Simulation summary

At the GGA-PBEsol level, tetragonal NiCoFe [I4mm] shows a unit-cell parameter a of 2.455 angstrom, a lattice parameter c of 10.63 angstrom, a theoretical density of 8.999 g cm⁻³, an average nearest-neighbor distance of 2.450 angstrom and a mean nearest-neighbour (NN) distance of iron for a coordination number of 12 of 2.482 angstrom.
According to r²SCAN, a sheet of GaInSSe (remark: doubtful: it includes the strain energy of another functional's geometry) has an E<sub>f</sub> of -0.7 eV atom⁻¹.
According to PET-OMat-S (machine-learned potential), Fe2CoAg [Pmmm] has an E<sub>f</sub> of 0.2 eV atom⁻¹.
According to GGA-PBEsol, trigonal Pt<sub>2</sub>SrBaAs<sub>2</sub> [P-3m1] (1:1 superlattice) has a N(E) within ~0.4 eV of E<sub>F</sub> of 0.551 states/eV per atom.
At the HSE06@PBE level, a sheet of WSTe (bilayer, 180° twist, S above a hollow site) shows a calculated bandgap energy of 0.7 eV.
According to GGA-PBEsol, rhombohedral PbCdCs<sub>2</sub>F<sub>6</sub> [R-3m] (2:2 superlattice) has an E<sub>f</sub> of -2.5 eV atom⁻¹.
According to GGA-PBE, tetragonal Ni<sub>4</sub>GaGeAl<sub>2</sub> [P4/mmm] (2:2 superlattice) has a cell volume per atom of 12 Å³/atom.
At the WC level, a sheet of WTe<sub>2</sub> (parallel bilayer, Te-on-Te stacking) shows a calculated bandgap energy of 1.1 eV.
According to r²SCAN, Hf2TiCrN4 [P-3m1] (1 + 1 superlattice) has a calculated bandgap energy of 0.0 eV.
At the SevenNet-0 (machine-learned potential) level, cubic Hf<sub>2</sub>SrBaO<sub>6</sub> [Fm-3m] shows a cell volume per atom of 15 Å³/atom.
At the r²SCAN level, monoclinic Al<sub>4</sub>NiRhRuCu [Pm] (2:2 superlattice) shows a calculated bandgap energy of 0.0 eV.
According to GGA-PBE, Co2Ir2NiCu3 [P2] (1 + 1 superlattice) has a mean nearest-neighbour (NN) distance of cobalt for a coordination number of 12 of 2.598 angstrom and a mean nearest-neighbour (NN) distance of iridium for a coordination number of 12 of 2.601 angstrom.
At the GGA-PBEsol level, Cd2SeTe [P-4m2] shows an average electron effective mass of 0.05 m₀.
According to PET-OMAD-S (machine-learned potential), orthorhombic GaVScAs [Pmn2<sub>1</sub>] has an E<sub>f</sub> of -0.5 eV atom⁻¹.
According to r²SCAN, a sheet of ordered Zr<sub>0.5</sub>Ti<sub>0.5</sub>Br (bilayer, 180° twist, Br on top of Ti) has a N(E) within ~0.2 eV of E<sub>F</sub> of 0.564 states/eV per atom.
At the LDA level, a sheet of WS<sub>2</sub> (bilayer, 180° twist, S on top of S) shows an ionization potential of 5.8 eV.